Relaxed structures from a DFT study of these cases:
- S on C's site with added H near the interface of SiO2 on 4H-SiC(11-20)
- S on C's site near the interface of SiO2 on 4H-SiC(11-20)

They can include metastable forms and reference structures, such as a clean host or a free molecule. Learned potentials proposed many of the starting structures, and made any amorphous part.

A periodic cell (C79H5O57SSi106, charge +1), relaxed in r2SCAN:
248
Lattice="10.6618 0 0 0 10.0772 0 0.455 0.5969 26.1351" pbc="T T T"
C 8.103 2.12 0.507
Si 2.812 0.165 0.599
C 2.829 2.085 0.568
C 4.56 7.086 0.638
Si 6.351 7.633 0.647
C 6.423 9.529 0.618
Si 8.124 0.222 0.702
Si 6.334 2.736 0.748
Si 4.576 5.194 0.689
C 10.06 7.229 0.731
C 1.094 9.52 0.739
Si 1.026 2.643 0.755
C 0.942 4.539 0.76
C 6.344 4.607 0.795
Si 9.929 5.361 0.76
Si 1.184 7.677 0.87
Si 5.459 0.159 2.15
Si 9.03 2.739 2.113
Si 0.136 0.182 2.203
C 5.471 2.048 2.241
Si 3.707 2.678 2.16
C 3.696 4.562 2.218
C 9.037 4.63 2.248
C 7.282 7.118 2.208
Si 3.73 7.722 2.227
Si 9.058 7.781 2.216
C 3.686 9.626 2.173
C 9.026 9.668 2.215
C 0.129 2.066 2.251
Si 1.923 5.173 2.265
Si 7.259 5.234 2.284
C 1.995 7.042 2.356
Si 2.814 0.178 3.718
Si 8.142 0.207 3.737
C 2.807 2.071 3.72
C 8.147 2.099 3.704
Si 6.394 7.743 3.745
C 1.042 9.62 3.745
C 6.373 9.626 3.711
Si 1.026 2.692 3.774
Si 6.365 2.694 3.759
C 1.031 4.573 3.801
C 6.363 4.583 3.795
Si 4.592 5.21 3.755
Si 9.924 5.224 3.782
C 4.626 7.109 3.757
C 9.93 7.125 3.769
Si 1.05 7.731 3.803
Si 0.151 0.18 5.283
Si 5.483 0.179 5.258
C 0.145 2.071 5.311
C 5.481 2.072 5.298
Si 3.703 2.696 5.263
Si 9.034 2.705 5.268
C 3.705 4.587 5.298
C 9.036 4.592 5.314
Si 1.93 5.215 5.316
Si 7.261 5.219 5.313
C 1.939 7.111 5.335
C 7.27 7.115 5.297
Si 3.716 7.737 5.282
Si 9.041 7.746 5.295
C 3.708 9.624 5.261
C 9.033 9.636 5.281
Si 2.822 0.182 6.79
Si 8.151 0.186 6.812
C 2.817 2.077 6.809
C 8.147 2.079 6.821
Si 1.038 2.699 6.839
Si 6.372 2.7 6.829
Si 4.601 5.218 6.827
Si 9.929 5.221 6.84
C 4.606 7.112 6.827
C 9.932 7.118 6.84
Si 1.046 7.742 6.849
Si 6.38 7.741 6.822
C 1.044 9.629 6.83
C 6.376 9.628 6.807
C 1.043 4.588 6.858
C 6.374 4.589 6.853
Si 3.708 2.708 8.338
Si 3.711 7.741 8.341
C 3.716 9.626 8.325
Si 5.492 10.261 8.339
C 0.149 2.08 8.391
C 5.486 2.079 8.377
Si 9.037 2.703 8.361
C 3.715 4.595 8.372
C 9.041 4.591 8.38
Si 1.936 5.219 8.384
Si 7.267 5.221 8.38
C 1.938 7.117 8.397
C 7.266 7.115 8.376
Si 9.042 7.744 8.364
C 9.041 9.63 8.355
Si 0.151 10.263 8.363
Si 2.804 10.292 9.816
C 2.802 2.079 9.853
C 8.156 2.08 9.916
Si 1.038 2.71 9.926
Si 6.379 2.702 9.914
C 1.051 4.597 9.934
C 6.383 4.595 9.935
Si 4.599 5.198 9.918
Si 9.938 5.22 9.905
C 4.608 7.109 9.917
C 9.934 7.113 9.906
Si 1.035 7.742 9.92
Si 6.391 7.744 9.904
C 1.048 9.632 9.907
C 6.389 9.627 9.884
Si 8.171 10.262 9.889
Si 3.606 7.865 11.265
C 3.69 9.7 11.329
Si 3.685 2.636 11.393
Si 9.054 2.71 11.447
C 3.691 4.496 11.424
Si 9.098 7.747 11.448
C 9.084 9.631 11.417
Si 5.505 10.281 11.395
C 5.485 2.076 11.46
C 10.824 2.092 11.508
C 9.069 4.596 11.451
Si 1.953 5.206 11.474
Si 7.286 5.201 11.472
C 1.937 7.116 11.488
C 7.288 7.115 11.46
Si 10.847 10.266 11.461
H 4.967 6.253 12.395
C 2.781 2.016 12.912
C 6.476 9.726 12.919
Si 2.815 10.225 12.913
Si 8.221 10.275 12.941
C 8.171 2.065 12.988
Si 6.404 2.643 13.022
C 6.448 4.503 13.035
Si 4.641 4.924 12.963
Si 9.982 5.233 12.974
C 9.983 7.117 12.998
Si 6.596 7.89 12.983
C 1.058 9.62 13.03
Si 1.059 2.726 13.073
C 1.119 4.633 13.055
Si 1.106 7.749 13.098
S 4.437 7.749 13.284
C 3.983 9.338 14.117
Si 3.604 2.568 14.438
C 9.042 9.554 14.44
C 5.39 2.019 14.544
Si 9.028 2.738 14.458
C 9.067 4.617 14.492
Si 7.309 5.283 14.513
C 7.292 7.16 14.525
Si 9.063 7.7 14.518
Si 5.581 10.221 14.492
Si 10.75 10.214 14.547
C 10.77 2.033 14.614
C 3.761 4.493 14.583
Si 2.021 5.337 14.624
C 1.967 7.222 14.748
H 8.538 9.949 15.33
Si 3.499 8.134 15.434
H 2.915 2.044 15.637
O 5.523 2.68 15.848
O 0.988 4.96 15.827
O 9.777 6.92 15.827
O 6.266 9.482 15.788
O 6.442 5.027 15.878
Si 10.056 5.282 15.937
O 8.487 2.327 15.967
O 0.373 2.398 16.03
Si 5.014 4.265 16.006
O 4.817 7.337 16.008
Si 6.378 7.842 16.034
O 0.498 9.489 15.955
Si 1.289 8.12 16.321
O 2.763 8.79 16.7
Si 9.711 2.772 16.976
O 9.618 4.401 17.233
O 4.309 4.556 17.41
O 7.119 7.511 17.428
O 0.944 7.268 17.65
O 9.704 2.035 18.376
Si 4.414 4.274 19.002
Si 7.085 8.111 18.957
O 5.614 8.792 19.023
O 8.41 9.043 19.082
Si 1.397 7.694 19.162
O 2.989 7.968 19.249
O 3.919 2.785 19.298
O 5.968 4.408 19.408
O 0.452 8.971 19.475
O 3.652 10.376 19.56
O 3.508 5.317 19.813
Si 4.191 8.897 19.794
Si 9.261 2.162 19.932
O 7.706 2.543 20.023
Si 9.659 9.293 20.106
Si 3.239 1.672 20.231
O 1.157 6.462 20.182
O 7.208 7.086 20.186
O 1.642 1.906 20.266
O 9.553 0.737 20.595
Si 6.792 3.721 20.624
O 10.143 3.227 20.759
Si 2.356 5.64 20.91
Si 0.947 2.891 21.346
O 7.695 4.843 21.331
O 9.581 8.41 21.434
O 4.449 8.56 21.354
O 1.759 4.274 21.492
Si 7.158 6.329 21.619
O 5.76 3.193 21.72
O 3.684 1.701 21.782
O 3.009 6.485 22.125
O 5.63 6.336 22.154
Si 4.37 7.322 22.392
Si 4.955 2.164 22.646
O 0.963 2.201 22.822
O 8.076 6.939 22.802
Si 8.918 8.315 22.888
O 5.863 0.891 22.988
O 7.914 9.526 23.205
Si 7.148 0.66 23.936
O 8.048 2.015 23.913
O 4.425 7.905 23.892
O 4.511 2.885 24.009
O 10.034 3.751 24.037
O 10.113 8.26 23.98
Si 0.841 3.09 24.168
O 2.203 3.987 24.332
O 7.59 4.556 24.423
Si 8.632 3.29 24.725
Si 3.631 3.661 25.1
Si 3.97 8.358 25.362
Si 10.308 8.984 25.403
O 6.454 10.503 25.406
O 4.316 5.091 25.507
Si 7.778 5.798 25.481
O 7.463 7.425 25.458
O 0.98 9.953 25.511
O 3.873 9.996 25.459
O 9.16 10.124 25.521
O 0.743 2.44 25.652
H 6.01 2.9 25.723
O 9.388 5.656 25.658
O 2.485 7.743 25.69
H 1.923 5.529 26.023

A periodic cell (C79H5O57SSi106, charge -1), relaxed in r2SCAN:
248
Lattice="10.6618 0 0 0 10.0772 0 0.455 0.5969 26.1351" pbc="T T T"
C 8.108 2.119 0.506
Si 2.817 0.162 0.602
C 2.833 2.083 0.57
C 4.565 7.085 0.632
Si 6.358 7.631 0.649
C 6.43 9.528 0.621
Si 8.131 0.221 0.707
Si 4.582 5.192 0.69
C 10.065 7.228 0.725
C 1.099 9.519 0.736
Si 1.03 2.641 0.758
Si 6.339 2.735 0.751
C 0.947 4.538 0.757
C 6.35 4.607 0.793
Si 9.934 5.359 0.762
Si 1.19 7.676 0.868
Si 9.035 2.738 2.12
Si 0.143 0.181 2.207
Si 5.465 0.158 2.156
C 5.476 2.047 2.239
C 0.134 2.065 2.249
Si 3.711 2.677 2.167
C 3.702 4.561 2.213
C 9.043 4.629 2.245
C 7.289 7.117 2.202
Si 3.737 7.721 2.227
Si 9.065 7.78 2.218
C 3.692 9.625 2.171
C 9.033 9.667 2.213
Si 1.929 5.171 2.267
Si 7.265 5.233 2.287
C 2.001 7.042 2.348
Si 2.821 0.177 3.725
Si 8.149 0.206 3.744
C 2.813 2.07 3.718
C 8.152 2.099 3.701
C 4.634 7.109 3.747
Si 6.401 7.742 3.747
C 1.049 9.619 3.741
C 6.379 9.626 3.709
Si 1.031 2.691 3.78
Si 6.37 2.693 3.765
C 1.038 4.573 3.795
C 6.37 4.583 3.79
Si 4.598 5.209 3.758
Si 9.931 5.223 3.785
C 9.937 7.125 3.761
Si 1.058 7.73 3.804
Si 0.159 0.18 5.291
Si 5.489 0.179 5.268
C 0.152 2.071 5.307
C 5.487 2.072 5.295
Si 3.708 2.696 5.273
Si 9.041 2.705 5.276
C 3.712 4.586 5.29
C 9.043 4.592 5.307
Si 1.937 5.214 5.321
Si 7.267 5.219 5.316
C 1.947 7.111 5.324
C 7.279 7.116 5.286
Si 3.724 7.736 5.283
Si 9.05 7.745 5.297
C 3.714 9.625 5.26
C 9.04 9.637 5.277
Si 2.829 0.182 6.807
Si 8.158 0.187 6.822
C 2.823 2.076 6.808
C 8.154 2.08 6.816
Si 1.045 2.701 6.849
Si 6.377 2.701 6.839
C 1.051 4.589 6.849
C 6.382 4.59 6.843
Si 4.606 5.217 6.832
Si 9.939 5.221 6.844
C 4.615 7.112 6.808
C 9.942 7.119 6.827
Si 6.389 7.741 6.824
C 1.051 9.63 6.825
C 6.383 9.629 6.805
Si 1.057 7.741 6.852
Si 3.725 7.74 8.338
C 3.721 9.628 8.33
C 0.159 2.082 8.386
C 5.492 2.08 8.373
Si 3.712 2.703 8.357
Si 9.047 2.705 8.371
C 3.72 4.591 8.361
C 9.052 4.593 8.37
Si 1.942 5.218 8.398
Si 7.278 5.222 8.381
C 1.951 7.117 8.378
C 7.279 7.118 8.356
Si 9.054 7.744 8.365
C 9.05 9.633 8.352
Si 0.164 10.266 8.375
Si 5.496 10.262 8.355
C 2.819 2.072 9.87
C 8.159 2.081 9.906
Si 1.05 2.715 9.943
Si 6.381 2.703 9.928
C 1.067 4.6 9.933
C 6.393 4.596 9.912
Si 4.615 5.205 9.911
Si 9.954 5.22 9.911
C 4.622 7.11 9.867
C 9.954 7.116 9.883
Si 1.052 7.747 9.915
Si 6.402 7.75 9.897
C 1.055 9.635 9.902
C 6.392 9.633 9.884
Si 2.825 10.272 9.868
Si 8.172 10.264 9.9
Si 3.642 7.816 11.281
Si 3.705 2.666 11.419
Si 9.054 2.712 11.45
C 3.737 4.528 11.404
C 9.051 4.597 11.431
C 7.33 7.126 11.415
Si 9.114 7.751 11.431
C 9.079 9.638 11.418
C 3.714 9.653 11.38
Si 5.5 10.268 11.431
C 5.494 2.076 11.464
C 10.819 2.085 11.493
Si 1.984 5.227 11.524
Si 7.273 5.222 11.464
C 1.937 7.131 11.455
Si 10.85 10.268 11.471
C 2.785 2.045 12.902
C 6.434 9.693 12.941
C 8.152 2.08 12.982
Si 6.384 2.715 13.029
C 1.058 4.59 13.016
C 6.383 4.598 13.006
Si 9.973 5.228 12.954
C 9.993 7.117 12.967
Si 6.612 7.865 12.956
C 1.061 9.636 13.011
Si 2.85 10.238 13.008
Si 8.187 10.271 12.957
Si 1.066 2.725 13.062
Si 4.498 5.019 13.051
H 2.937 5.849 13.114
S 4.611 7.164 13.082
Si 1.122 7.77 13.079
Si 9.033 2.742 14.448
C 9.066 9.564 14.437
C 3.829 9.715 14.384
Si 3.61 2.507 14.481
C 9.058 4.622 14.474
Si 7.301 5.307 14.494
Si 2.097 5.37 14.492
C 7.333 7.177 14.505
Si 9.088 7.71 14.49
Si 10.784 10.207 14.548
Si 5.496 10.26 14.529
C 10.777 2.028 14.605
C 5.441 2.066 14.55
C 3.769 4.399 14.654
C 1.981 7.264 14.695
Si 3.529 8.246 15.306
H 8.552 9.936 15.331
H 2.904 2.037 15.682
O 1.024 5.004 15.728
O 9.796 6.932 15.799
O 6.316 9.523 15.776
O 5.607 2.675 15.884
O 6.436 5.048 15.861
Si 10.107 5.3 15.878
O 4.845 7.384 15.863
O 0.396 2.41 16.02
O 8.508 2.351 15.974
Si 5.031 4.234 16.003
Si 6.384 7.888 15.968
O 0.559 9.481 15.952
Si 1.346 8.084 16.286
O 2.821 8.62 16.744
Si 9.745 2.811 16.948
O 9.681 4.436 17.205
O 4.36 4.558 17.433
O 7.084 7.531 17.402
O 0.911 7.257 17.636
O 9.721 2.09 18.369
Si 7.075 8.12 18.915
Si 4.437 4.264 19.001
O 5.614 8.821 19.044
Si 1.393 7.675 19.12
O 8.41 9.043 19.071
O 3.997 2.753 19.307
O 2.989 7.921 19.293
O 5.974 4.435 19.461
O 0.469 8.965 19.477
O 3.59 10.353 19.568
O 3.49 5.259 19.833
Si 4.178 8.889 19.783
Si 9.273 2.176 19.912
O 7.715 2.547 20.045
Si 9.67 9.295 20.075
Si 3.252 1.674 20.22
O 1.141 6.452 20.166
O 7.207 7.094 20.16
O 1.665 1.969 20.258
O 9.571 0.744 20.561
Si 6.809 3.728 20.647
O 10.137 3.229 20.779
Si 2.342 5.648 20.902
O 7.711 4.859 21.347
Si 0.948 2.916 21.351
O 9.585 8.434 21.424
O 4.451 8.58 21.356
O 1.725 4.311 21.544
Si 7.158 6.348 21.591
O 3.699 1.701 21.776
O 5.796 3.195 21.763
O 5.632 6.35 22.14
O 3.008 6.5 22.112
Si 4.37 7.334 22.376
Si 4.962 2.16 22.649
O 0.975 2.201 22.821
O 8.069 6.962 22.784
Si 8.923 8.329 22.871
O 5.861 0.883 22.999
O 7.925 9.539 23.207
Si 7.151 0.664 23.94
O 8.048 2.02 23.915
O 4.426 7.904 23.887
O 4.505 2.87 24.016
O 10.04 3.748 24.039
O 10.113 8.265 23.974
Si 0.849 3.089 24.166
O 2.209 3.989 24.338
O 7.599 4.56 24.422
Si 8.637 3.292 24.729
Si 3.635 3.656 25.106
Si 3.976 8.356 25.357
Si 10.311 8.984 25.399
O 6.46 10.505 25.409
O 4.326 5.087 25.505
Si 7.784 5.799 25.483
O 7.469 7.426 25.456
O 0.984 9.953 25.506
O 3.876 9.995 25.457
O 9.165 10.125 25.521
O 0.751 2.439 25.65
H 6.019 2.906 25.72
O 9.395 5.657 25.656
O 2.488 7.744 25.684
H 1.927 5.528 26.02

A periodic cell (C79H5O57SSi106, charge +2, net moment 1 μB), relaxed in r2SCAN:
248
Lattice="10.6618 0 0 0 10.0772 0 0.455 0.5969 26.1351" pbc="T T T"
C 8.109 2.13 0.504
Si 2.813 0.177 0.598
C 2.834 2.097 0.566
C 4.561 7.098 0.639
Si 6.353 7.644 0.649
C 6.426 9.539 0.62
Si 8.127 0.232 0.701
Si 6.338 2.746 0.745
Si 4.58 5.207 0.688
C 10.058 7.241 0.729
C 1.095 9.534 0.739
Si 1.031 2.657 0.754
C 0.945 4.552 0.758
C 6.347 4.617 0.792
Si 9.932 5.373 0.756
Si 1.181 7.69 0.871
Si 5.46 0.173 2.15
Si 9.033 2.752 2.109
Si 0.137 0.197 2.202
C 5.473 2.061 2.241
Si 3.711 2.691 2.158
C 3.697 4.575 2.218
C 9.039 4.643 2.246
C 7.281 7.13 2.21
Si 3.73 7.736 2.225
Si 9.057 7.794 2.214
C 3.686 9.639 2.177
C 9.027 9.681 2.216
C 0.132 2.08 2.251
Si 1.925 5.186 2.261
Si 7.261 5.247 2.28
C 1.995 7.056 2.357
Si 2.814 0.193 3.72
Si 8.142 0.221 3.737
C 2.809 2.085 3.722
C 8.148 2.113 3.704
Si 6.393 7.757 3.743
C 1.042 9.634 3.748
C 6.372 9.641 3.716
Si 1.028 2.707 3.771
Si 6.367 2.708 3.755
C 1.032 4.587 3.799
C 6.364 4.597 3.794
Si 4.593 5.224 3.752
Si 9.925 5.238 3.777
C 4.626 7.124 3.757
C 9.929 7.139 3.769
Si 1.049 7.745 3.799
Si 0.15 0.196 5.281
Si 5.482 0.195 5.261
C 0.146 2.086 5.311
C 5.481 2.087 5.298
Si 3.703 2.711 5.261
Si 9.035 2.721 5.263
C 3.704 4.6 5.299
C 9.036 4.607 5.313
Si 1.93 5.231 5.309
Si 7.261 5.236 5.306
C 1.938 7.126 5.333
C 7.27 7.131 5.299
Si 3.714 7.752 5.277
Si 9.04 7.762 5.29
C 3.707 9.64 5.273
C 9.032 9.652 5.286
Si 2.819 0.199 6.801
Si 8.149 0.203 6.814
C 2.816 2.092 6.817
C 8.147 2.096 6.823
Si 1.038 2.716 6.834
Si 6.372 2.716 6.821
Si 4.599 5.234 6.822
Si 9.93 5.239 6.832
C 4.604 7.128 6.823
C 9.93 7.135 6.84
Si 1.044 7.759 6.84
Si 6.378 7.758 6.818
C 1.042 9.646 6.834
C 6.373 9.645 6.821
C 1.042 4.604 6.856
C 6.373 4.605 6.851
Si 5.487 0.202 8.349
Si 3.706 2.718 8.34
Si 3.71 7.758 8.328
Si 0.152 0.205 8.36
C 0.15 2.097 8.391
C 5.484 2.095 8.374
Si 9.038 2.721 8.355
C 3.712 4.607 8.378
C 9.042 4.609 8.379
Si 1.935 5.238 8.374
Si 7.269 5.241 8.365
C 1.937 7.135 8.389
C 7.265 7.135 8.378
Si 9.04 7.763 8.358
C 3.712 9.644 8.355
C 9.038 9.65 8.369
C 2.81 2.091 9.881
C 8.151 2.1 9.915
Si 1.036 2.724 9.921
Si 6.377 2.717 9.895
C 1.052 4.611 9.93
C 6.383 4.613 9.925
Si 4.607 5.23 9.898
Si 9.938 5.24 9.895
C 4.609 7.13 9.887
C 9.933 7.134 9.906
Si 1.032 7.766 9.898
Si 6.388 7.77 9.897
C 6.38 9.649 9.913
C 1.044 9.655 9.914
Si 2.813 10.287 9.867
Si 8.161 10.282 9.898
Si 3.619 7.823 11.268
C 5.479 2.09 11.447
Si 3.689 2.684 11.401
Si 9.046 2.725 11.439
C 3.713 4.571 11.445
Si 7.291 5.251 11.428
Si 9.09 7.774 11.437
C 3.702 9.665 11.436
C 9.06 9.656 11.442
Si 5.493 10.28 11.435
C 10.811 2.117 11.501
C 9.059 4.617 11.451
Si 1.939 5.236 11.457
C 1.924 7.137 11.46
C 7.297 7.152 11.458
Si 10.828 10.295 11.451
C 2.766 2.077 12.91
Si 6.399 2.713 12.95
C 8.145 2.079 12.993
C 6.415 4.588 12.999
C 1.108 4.655 13.041
Si 4.598 4.961 13.01
Si 9.983 5.26 12.959
C 9.967 7.143 12.994
Si 1.079 7.798 13.03
Si 6.578 7.851 13.009
C 1.03 9.661 12.996
C 6.428 9.694 13.015
Si 2.778 10.288 12.982
Si 8.207 10.269 12.988
Si 1.044 2.757 13.052
S 4.54 7.095 13.118
H 4.037 8.755 13.858
Si 3.585 2.603 14.439
Si 7.38 5.285 14.404
C 3.837 9.696 14.362
Si 5.517 0.36 14.484
C 5.415 2.204 14.467
Si 9.034 2.725 14.46
C 9.082 4.606 14.495
C 7.357 7.148 14.522
Si 9.11 7.726 14.549
C 9.073 9.578 14.512
Si 10.803 10.232 14.549
C 10.784 2.051 14.599
C 3.719 4.499 14.609
Si 2.011 5.357 14.589
C 1.896 7.226 14.633
H 8.561 9.951 15.411
H 2.999 2.058 15.683
O 5.745 2.915 15.702
O 1.002 5.016 15.816
O 6.346 5.314 15.866
Si 10.07 5.306 15.948
O 9.759 6.92 15.854
O 0.777 9.531 15.876
O 8.514 2.328 15.976
O 0.399 2.444 16.005
Si 4.948 4.326 15.997
Si 4.313 9.022 16.014
O 5.739 9.88 16.049
Si 6.451 7.04 16.132
O 4.903 7.479 16.056
Si 1.696 8.241 16.245
O 3.021 8.983 16.924
Si 9.744 2.783 16.976
O 9.633 4.412 17.23
O 4.349 4.587 17.434
O 7.179 7.233 17.53
O 1.233 7.316 17.492
O 9.751 2.031 18.362
O 5.589 8.655 18.928
Si 4.473 4.26 19.035
Si 7.071 7.997 18.997
Si 1.433 7.645 19.084
O 8.368 8.96 19.067
O 3.92 2.787 19.285
O 6.041 4.354 19.38
O 2.981 7.993 19.366
O 0.383 8.837 19.37
O 3.809 10.379 19.58
O 3.616 5.34 19.836
Si 4.244 8.866 19.831
Si 9.311 2.114 19.925
O 7.761 2.509 20.034
O 1.188 6.354 20.031
Si 9.64 9.206 20.073
Si 3.291 1.651 20.241
O 1.687 1.834 20.268
O 7.156 7.056 20.279
O 9.584 0.662 20.529
Si 6.845 3.684 20.632
O 10.195 3.167 20.756
Si 2.387 5.625 20.865
Si 1.006 2.85 21.339
O 1.826 4.237 21.432
O 7.718 4.814 21.364
O 9.569 8.355 21.421
O 4.582 8.514 21.363
O 5.773 3.167 21.69
Si 7.144 6.277 21.704
O 3.702 1.703 21.795
O 2.985 6.521 22.075
O 5.616 6.253 22.24
Si 4.378 7.288 22.41
Si 4.976 2.165 22.658
O 1.003 2.198 22.826
O 8.074 6.925 22.851
Si 8.922 8.305 22.892
O 5.877 0.89 22.995
O 7.928 9.527 23.188
Si 7.166 0.658 23.939
O 8.058 2.018 23.91
O 4.4 7.901 23.894
O 4.531 2.912 24.004
O 10.043 3.748 24.021
O 10.127 8.273 23.973
Si 0.853 3.097 24.165
O 2.214 3.999 24.324
O 7.597 4.56 24.422
Si 8.642 3.296 24.721
Si 3.64 3.675 25.097
Si 3.965 8.367 25.366
Si 10.311 8.996 25.399
O 6.462 10.503 25.404
O 4.319 5.107 25.506
Si 7.784 5.807 25.479
O 7.469 7.436 25.464
O 0.979 9.968 25.513
O 3.875 10.005 25.46
O 9.156 10.13 25.517
O 0.75 2.454 25.651
H 6.013 2.904 25.723
O 9.395 5.661 25.652
O 2.481 7.754 25.694
H 1.927 5.542 26.021

A periodic cell (C79H5O57SSi106, charge +1), relaxed in r2SCAN:
248
Lattice="10.6618 0 0 0 10.0772 0 0.455 0.5969 26.1351" pbc="T T T"
C 8.114 2.126 0.508
Si 2.821 0.172 0.601
C 2.84 2.091 0.571
C 4.57 7.092 0.636
Si 6.362 7.639 0.647
C 6.433 9.536 0.62
Si 8.135 0.229 0.703
Si 6.344 2.742 0.75
Si 4.587 5.201 0.689
C 10.07 7.235 0.728
C 1.104 9.526 0.738
Si 1.037 2.649 0.758
C 0.953 4.545 0.761
C 6.354 4.614 0.795
Si 9.94 5.367 0.759
Si 1.194 7.683 0.867
Si 9.041 2.746 2.114
Si 0.147 0.189 2.204
Si 5.47 0.166 2.152
C 5.482 2.054 2.244
Si 3.718 2.684 2.163
C 3.707 4.568 2.218
C 9.049 4.636 2.248
C 7.293 7.124 2.206
Si 3.741 7.728 2.224
Si 9.069 7.788 2.214
C 3.697 9.632 2.176
C 9.037 9.675 2.216
C 0.14 2.073 2.254
Si 1.934 5.179 2.264
Si 7.271 5.241 2.283
C 2.006 7.049 2.353
Si 2.826 0.185 3.722
Si 8.154 0.213 3.739
C 2.819 2.077 3.724
C 8.159 2.106 3.706
Si 6.406 7.75 3.742
C 1.054 9.626 3.747
C 6.384 9.633 3.714
Si 1.038 2.698 3.776
Si 6.377 2.7 3.761
C 1.043 4.58 3.801
C 6.375 4.59 3.795
Si 4.604 5.216 3.754
Si 9.936 5.23 3.781
C 4.638 7.116 3.751
C 9.942 7.132 3.766
Si 1.062 7.737 3.8
Si 0.164 0.187 5.286
Si 5.495 0.186 5.262
C 0.159 2.078 5.314
C 5.494 2.079 5.302
Si 3.716 2.702 5.267
Si 9.047 2.712 5.27
C 3.718 4.592 5.299
C 9.049 4.598 5.314
Si 1.943 5.222 5.315
Si 7.274 5.226 5.311
C 1.952 7.117 5.331
C 7.285 7.122 5.292
Si 3.729 7.743 5.275
Si 9.055 7.753 5.292
C 3.72 9.631 5.268
C 9.045 9.643 5.283
Si 2.834 0.189 6.801
Si 8.164 0.193 6.816
C 2.831 2.083 6.817
C 8.162 2.087 6.824
Si 1.052 2.706 6.842
Si 6.386 2.707 6.832
Si 4.614 5.224 6.827
Si 9.944 5.229 6.838
C 4.621 7.118 6.812
C 9.947 7.125 6.835
Si 1.061 7.748 6.845
Si 6.395 7.748 6.817
C 1.056 9.636 6.833
C 6.388 9.635 6.813
C 1.058 4.595 6.858
C 6.388 4.596 6.852
Si 5.504 0.191 8.348
Si 3.722 2.708 8.348
Si 3.731 7.747 8.322
C 3.727 9.634 8.341
Si 0.167 0.194 8.368
C 0.165 2.087 8.396
C 5.5 2.086 8.383
Si 9.052 2.71 8.364
C 3.729 4.596 8.377
C 9.059 4.598 8.38
Si 1.952 5.226 8.383
Si 7.284 5.229 8.374
C 1.957 7.124 8.388
C 7.285 7.124 8.366
Si 9.06 7.751 8.359
C 9.054 9.639 8.361
C 2.827 2.081 9.88
C 8.168 2.088 9.918
Si 1.054 2.712 9.935
Si 6.392 2.708 9.92
C 1.071 4.599 9.934
C 6.401 4.602 9.929
Si 4.625 5.216 9.907
Si 9.956 5.226 9.905
C 4.63 7.118 9.866
C 9.96 7.121 9.895
Si 1.054 7.753 9.909
Si 6.412 7.756 9.891
C 1.06 9.643 9.916
C 6.397 9.639 9.897
Si 2.828 10.278 9.857
Si 8.179 10.271 9.895
Si 3.637 7.811 11.248
Si 3.707 2.672 11.41
Si 9.063 2.715 11.45
C 3.729 4.555 11.445
C 7.341 7.128 11.429
Si 9.127 7.758 11.433
C 9.081 9.643 11.427
C 3.713 9.657 11.401
Si 5.508 10.276 11.422
C 5.497 2.085 11.475
C 10.832 2.103 11.513
C 9.081 4.602 11.453
Si 1.96 5.222 11.472
Si 7.305 5.223 11.454
C 1.946 7.125 11.468
Si 10.849 10.278 11.469
C 2.787 2.064 12.912
C 8.163 2.07 12.992
Si 6.411 2.689 13.028
C 6.438 4.572 13.022
Si 4.622 4.921 13.027
Si 9.994 5.25 12.972
S 4.607 7.056 13.029
C 10.008 7.133 12.987
Si 6.627 7.84 12.965
C 1.059 9.64 13.026
C 6.424 9.682 12.959
Si 2.801 10.282 12.962
Si 8.197 10.264 12.957
Si 1.067 2.75 13.074
C 1.128 4.65 13.054
Si 1.133 7.768 13.08
H 4.305 8.96 13.529
C 3.899 9.612 14.292
C 9.058 9.571 14.45
Si 3.618 2.55 14.467
Si 9.037 2.742 14.46
C 9.077 4.626 14.489
Si 7.327 5.309 14.519
C 7.34 7.179 14.52
Si 9.098 7.719 14.508
C 10.784 2.045 14.616
C 5.437 2.083 14.566
C 3.751 4.454 14.62
Si 2.039 5.346 14.62
Si 10.769 10.223 14.551
Si 5.574 10.291 14.562
C 2.017 7.237 14.702
H 8.554 9.948 15.347
Si 3.523 8.199 15.37
H 2.943 1.982 15.651
O 1.002 4.988 15.822
O 9.808 6.936 15.815
O 6.309 9.522 15.814
O 5.56 2.72 15.881
O 6.437 5.068 15.868
Si 10.07 5.297 15.934
O 4.854 7.373 15.856
O 0.555 9.479 15.937
O 8.499 2.34 15.972
O 0.385 2.42 16.029
Si 5.019 4.288 16.027
Si 6.404 7.878 16.004
Si 1.332 8.098 16.314
O 2.808 8.707 16.723
Si 9.725 2.791 16.977
O 9.631 4.42 17.23
O 4.319 4.599 17.427
O 7.095 7.514 17.417
O 0.944 7.254 17.641
O 9.721 2.057 18.378
Si 7.068 8.115 18.946
Si 4.418 4.287 19.015
O 5.598 8.797 19.016
O 8.395 9.047 19.072
Si 1.386 7.687 19.155
O 3.936 2.787 19.287
O 2.975 7.964 19.271
O 5.97 4.423 19.421
O 0.436 8.963 19.457
O 3.633 10.379 19.556
O 3.5 5.311 19.834
Si 4.179 8.902 19.794
Si 9.266 2.17 19.932
O 7.712 2.557 20.015
Si 9.648 9.292 20.093
Si 3.244 1.683 20.224
O 1.143 6.457 20.179
O 7.198 7.093 20.178
O 1.65 1.936 20.264
O 9.551 0.738 20.58
Si 6.802 3.731 20.628
O 10.141 3.228 20.774
Si 2.345 5.651 20.921
O 7.702 4.857 21.333
Si 0.95 2.901 21.356
O 9.574 8.416 21.426
O 4.451 8.573 21.354
O 1.745 4.292 21.519
Si 7.153 6.34 21.613
O 5.776 3.196 21.727
O 3.695 1.712 21.774
O 5.624 6.342 22.147
O 3 6.507 22.128
Si 4.368 7.334 22.389
Si 4.962 2.169 22.646
O 0.974 2.2 22.827
O 8.067 6.955 22.798
Si 8.919 8.324 22.884
O 5.865 0.895 22.992
O 7.922 9.538 23.206
Si 7.152 0.669 23.938
O 8.052 2.023 23.914
O 4.434 7.915 23.891
O 4.516 2.89 24.009
O 10.043 3.753 24.038
O 10.117 8.268 23.975
Si 0.851 3.092 24.171
O 2.212 3.991 24.337
O 7.6 4.564 24.423
Si 8.64 3.297 24.726
Si 3.641 3.666 25.102
Si 3.98 8.365 25.36
Si 10.316 8.99 25.399
O 6.462 10.511 25.409
O 4.326 5.097 25.508
Si 7.789 5.805 25.481
O 7.475 7.432 25.458
O 0.99 9.958 25.51
O 3.883 10.003 25.461
O 9.17 10.131 25.522
O 0.752 2.445 25.656
H 6.02 2.906 25.725
O 9.399 5.661 25.658
O 2.495 7.749 25.688
H 1.934 5.535 26.023
